Ti6Ni7Ga16 (space group Fm-3m, cubic), temperature: 1200 by PET-MAD, by classical dynamics at 300 K → linear thermal expansivity at 300 K by molecular dynamics using a universal machine-learned force field 15.2 ppm/K
Ti5Si4 (space group P4_12_12, tetragonal), temperature: 1600 by PET-MAD, by classical dynamics at 300 K → linear thermal expansivity at 300 K by molecular dynamics using a universal machine-learned force field 9.6 ppm/K
Rh2Si (space group Pnma, orthorhombic), temperature: 1600 by PET-MAD, by classical dynamics at 300 K → linear thermal expansivity at 300 K by molecular dynamics using a universal machine-learned force field 10.9 ppm/K
La2Pt4B (space group P2_1/m, monoclinic), temperature: 1600 by PET-MAD, by classical dynamics at 300 K → linear thermal expansivity at 300 K by molecular dynamics using a universal machine-learned force field 9.4 ppm/K